{"compound": "zinc-blende BeS", "space_group": "F-43m", "system": "at 9 GPa", "method": "r2SCAN+D3(BJ)", "theoretical energy gap [eV]": 3.38, "lab value": "BeS (F-43m) at ambient pressure: band gap 5.5 eV"}